Simulation summary

When one He atom in densified a-SiO2 (energetically preferred site in one glass model, centered 2.76 Å from the nearest atom of the unperturbed network, closest approach He–O at 2.78 Å) is calculated with PBE0-D3(BJ) on r2SCAN+rVV10 geometries (remark: not checked against measurements; the glass is a bond-switching model), the solution energy (relative to the free gas, negative if bound) is -0.03 eV.
We ran r²SCAN on Ga interstitial in a-Si4O5N2 (charge state q = +2, electron chemical potential at midgap, average over the cells' most stable sites) (remark: not checked against measurements; a learned potential made the glass; charge or spin leaves the guest in some cells) and found that its solution energy with respect to elemental bulk Ga is 2.99 eV and its solution energy relative to a free Ga atom is 0.16 eV.
We ran PBE0-D3(BJ) on r2SCAN+rVV10 geometries on one He atom in amorphous SiOCN with 11% H (modelled as Si40O40N18C10H14) (at one cell's lowest site, centred 2.69 Å from the nearest atom of the undisturbed glass, closest contact He to H 2.69 Å) (remark: not checked against measurements; the glass is a bond-switching model) and found that its solution energy (relative to the free gas, negative if bound) is -0.04 eV.
We ran RPBE on r2SCAN geometries on Au interstitial in a-Ru37Ta37N26 (relaxed from the largest voids, site-averaged) (remark: not checked against measurements; a learned potential made the glass) and found that its solution energy with respect to elemental bulk Au is 1.48 eV.
When one CO2 molecule in Si28B24N54C8H10 model of amorphous SiBCN with 8 at.% hydrogen (energetically preferred site in one glass model, centered 2.78 Å from the nearest atom of the unperturbed network, closest approach O–H at 2.20 Å) is calculated with PBE0-D3(BJ) on r2SCAN+rVV10 geometries (remark: not checked against measurements; the glass is a bond-switching model; for the intact gas, which may also react with the glass), the solution energy (relative to the free gas, negative if bound) is -0.50 eV.
We ran r²SCAN on an extra Ag atom in amorphous Cu50Ta50 (relaxed from the largest voids, mean over sites) (remark: not checked against measurements; a learned potential made the glass) and found that its solution energy with respect to elemental bulk Ag is 1.11 eV and its solution energy at the saddle point of the lowest-barrier hop, relative to bulk Ag is 2.39 eV.
We ran DD-PBE0 on r2SCAN geometries on an interstitial Ir atom in amorphous hydrogenated silicon nitride, a-SiN:H, containing 20 at.% H (charge state q = +3, electron chemical potential at midgap, average over the cells' most stable sites) (remark: not checked against measurements; the glass is a bond-switching model; the glass settled further in some cells) and found that its solution energy relative to a free Ir atom is -0.63 eV.
When one CO molecule in organosilicate glass (SiCOH) with one methyl group to each Si (modelled as Si22C22O33H66) (at one cell's lowest site, centred 2.43 Å from the nearest atom of the undisturbed glass, closest contact O to H 2.67 Å) is calculated with r2SCAN+rVV10 (remark: not checked against measurements; the glass is a bond-switching model), the solution energy (relative to the free gas, negative if bound) is -0.25 eV and the ZPE correction to E_sol is 0.03 eV.
We ran PBEsol on r2SCAN geometries on Y interstitial in a-Si4O5N2 (charge state q = +1, electron chemical potential at midgap, average over the cells' most stable sites) (remark: not checked against measurements; a learned potential made the glass) and found that its solution energy with respect to elemental bulk Y is -1.99 eV and its solution energy relative to a free Y atom is -6.60 eV.
When Ir interstitial in a-SiO2 (charge state q = -1, electron chemical potential at midgap, average over the cells' most stable sites) is calculated with PBEsol on r2SCAN geometries (remark: not checked against measurements; a learned potential made the glass), the solution energy with respect to elemental bulk Ir is 5.97 eV and the solution energy relative to a free Ir atom is -2.40 eV.
We ran r2SCAN+rVV10 on one CH4 molecule in porous organosilicate glass (SiCOH) with two methyl groups to three Si (modelled as Si27C18O45H54) (at one cell's lowest site, centred 2.91 Å from the nearest atom of the undisturbed glass, closest contact H to H 2.51 Å) (remark: not checked against measurements; the glass is a bond-switching model) and found that its solution energy (relative to the free gas, negative if bound) is -0.23 eV and its ZPE correction to E_sol is 0.03 eV.
When Cu interstitial in a-GeSe (for q = 0, averaged over cells with only the lowest-energy site of each counted) is calculated with r²SCAN (remark: not checked against measurements; a learned potential made the glass; charge or spin leaves the guest in some cells; an electronic state is unsure), the solution energy with respect to elemental bulk Cu is 0.14 eV and the solution energy relative to a free Cu atom is -3.75 eV.
When Ni on N's site in TiN (space group Fm-3m) is calculated with optB86b-vdW on r2SCAN geometries (remark: not checked against measurements), the solution energy of Ni relative to bulk Ni and N2 is 5.32 eV.
We ran DD-PBE0 on r2SCAN geometries on an interstitial Al impurity in hydrogenated silicon carbonitride dielectric (amorphous SiCN:H, [H] = 21 at.%) (charge state q = +2, electron chemical potential at midgap, average over the cells' most stable sites) (remark: not checked against measurements; the glass is a bond-switching model; the guest binds to a flaw of the glass in some cells; charge or spin leaves the guest in some cells; the glass settled further in some cells) and found that its solution energy relative to a free Al atom is -3.56 eV.
When one He atom in amorphous Zr2Al2O7 (at one cell's lowest site, centred 2.18 Å from the nearest atom of the undisturbed glass, closest contact He to O 2.32 Å) is calculated with r2SCAN+rVV10 (remark: not checked against measurements; a learned potential made the glass), the solution energy (relative to the free gas, negative if bound) is 0.48 eV and the ZPE correction to E_sol is 0.07 eV.
We ran PBE0-D3(BJ) on r2SCAN+rVV10 geometries on one N2 molecule in a-Si2N2O (energetically preferred site in one glass model, centered 3.21 Å from the nearest atom of the unperturbed network, closest approach N–O at 3.08 Å) (remark: not checked against measurements; a learned potential made the glass; for the intact gas, which may also react with the glass) and found that its solution energy (relative to the free gas, negative if bound) is -0.32 eV.
We ran r2SCAN+rVV10 on one Kr atom in amorphous Si36O75H6 cell representing SiO2 with one OH per six silicon atoms (energetically preferred site in one glass model, centered 3 Å from the nearest atom of the unperturbed network, closest approach Kr–O at 3.15 Å) (remark: not checked against measurements; the glass is a bond-switching model) and found that its solution energy (relative to the free gas, negative if bound) is -0.24 eV and its ZPE correction to E_sol is 0.01 eV.
When B trapped at a vacancy in Ir (space group Fm-3m) (B next to 5 Ir, including the vacancy's formation, B taken from B2H6 with release of H2) is calculated with r2SCAN+rVV10 on rescaled r2SCAN geometries (remark: not checked against measurements), the solution energy E_sol excluding zero-point energy is 1.64 eV and the solution energy E_sol with r²SCAN ZPE is 1.30 eV.
We ran RPBE on r2SCAN geometries on copper on the aluminum site in Al3Sc (scandium trialuminide) (space group Pm-3m) (chemical-potential range limited by precipitation of the pure elements or by vacancies forming spontaneously, without other compounds as competing phases) (remark: not checked against measurements) and found that its dissolution energy of Cu from bulk Cu (Al-rich) is -0.01 eV and its dissolution energy of Cu from bulk Cu (Sc-rich) is -0.59 eV.
When interstitial Ru in TaN (space group P-6m2) is calculated with r²SCAN (remark: not checked against measurements), the Ru defect formation energy (reference: elemental bulk Ru) is 11.56 eV.
When Al interstitial in a-SiO2 (charge state q = +2, electron chemical potential at midgap, average over the cells' most stable sites) is calculated with r2SCAN+rVV10 on r2SCAN geometries (remark: not checked against measurements; a learned potential made the glass; charge or spin leaves the guest in some cells), the solution energy with respect to elemental bulk Al is 2.33 eV and the solution energy relative to a free Al atom is -1.41 eV.
We ran r²SCAN on silicon on the nitrogen site in ZrN (zirconium nitride) (space group Fm-3m) (chemical-potential range limited by precipitation of the pure elements or by vacancies forming spontaneously, without other compounds as competing phases) (remark: not checked against measurements) and found that its dissolution energy of Si from bulk Si (Zr-rich) is 2.28 eV and its dissolution energy of Si from bulk Si (N-rich) is 4.50 eV.
When Cu interstitial in a-GeS2 (charge state q = +1, electron chemical potential at midgap, average over the cells' most stable sites) is calculated with r²SCAN (remark: not checked against measurements; a learned potential made the glass; the guest binds to a flaw of the glass in some cells), the solution energy with respect to elemental bulk Cu is 0.18 eV and the solution energy relative to a free Cu atom is -3.72 eV.
When indium on the aluminum site in CuAl2 (copper dialuminide) (space group I4/mcm) is calculated with PBEsol on r2SCAN geometries (remark: not checked against measurements), the defect formation energy of dissolved In, chemical potentials fixed by bulk In and bulk Al is 0.60 eV.
We ran r2SCAN+rVV10 on one Cl2 molecule in hydrogen-free a-SiOC containing 9 at.% carbon (Si42C10O64 cell) (energetically preferred site in one glass model, centered 3.19 Å from the nearest atom of the unperturbed network, closest approach Cl–O at 3.22 Å) (remark: not checked against measurements; the glass is a bond-switching model; for the intact gas, which may also react with the glass) and found that its solution energy (relative to the free gas, negative if bound) is -0.57 eV and its ZPE correction to E_sol is 0.01 eV.
We ran r2SCAN+rVV10 on rescaled r2SCAN geometries on interstitial O in Mo3Al (space group Pm-3n) (most stable site, O taken from H2O with release of H2) (remark: not checked against measurements) and found that its solution energy E_sol excluding zero-point energy is 2.36 eV and its solution energy E_sol with r²SCAN ZPE is 2.17 eV.
When phosphorus trapped by the aluminum vacancy in IrAl (space group Pm-3m) (P with 8 Ir and 6 Al neighbors, including Al vacancy formation, chemical potentials from gaseous P2 for P and the pure element for Al) is calculated with RPBE on rescaled r2SCAN geometries (remark: not checked against measurements; the real crystal is probably full of vacancies, unlike this ideal one), the solution energy E_sol excluding zero-point energy is 2.62 eV and the solution energy E_sol with r²SCAN ZPE is 2.63 eV.
When one NO molecule in phosphosilicate glass with one P to eight Si (modelled as Si32P4O74) (at one cell's lowest site, centred 3.12 Å from the nearest atom of the undisturbed glass, closest contact O to O 3.08 Å) is calculated with r2SCAN on r2SCAN+rVV10 geometries (remark: not checked against measurements; the glass is a bond-switching model; the search can miss sites where the gas takes an electron or reacts), the solution energy (relative to the free gas, negative if bound) is -0.16 eV.
When lanthanum on the titanium site in TiSi2 (titanium disilicide) (space group Fddd) is calculated with PBEsol on r2SCAN geometries (remark: not checked against measurements), the defect formation energy of dissolved La, chemical potentials fixed by bulk La and bulk Ti is 4.58 eV.
We ran RPBE on r2SCAN geometries on tungsten on the aluminum site in RuAl (ruthenium aluminide) (space group Pm-3m) (remark: not checked against measurements) and found that its defect formation energy of dissolved W, chemical potentials fixed by bulk W and bulk Al is 0.31 eV.
When ruthenium on the nitrogen site in Ta4N3 (space group I4/mmm) (chemically ordered alloy, energetically preferred inequivalent site) is calculated with PBEsol on r2SCAN geometries (remark: not checked against measurements), the solution energy of Ru relative to bulk Ru and N2 is 8.12 eV.
When one HCl molecule in amorphous organosilica (SiCOH) with a quarter of its siloxane linkages replaced by Si-CH2-Si (represented by Si32C16O48H32) (energetically preferred site in one glass model, centered 2.56 Å from the nearest atom of the unperturbed network, closest approach H–O at 1.74 Å) is calculated with r2SCAN on r2SCAN+rVV10 geometries (remark: not checked against measurements; the glass is a bond-switching model), the solution energy (relative to the free gas, negative if bound) is -0.24 eV.